DFT results

- NbCoGe (Pnma, No. 62), (100) facet, 9.4 Å film: HSE06 computed band gap 0.00 eV
- Pt5Ag4 (I4/mmm): BEEF-vdW computed band gap 0.00 eV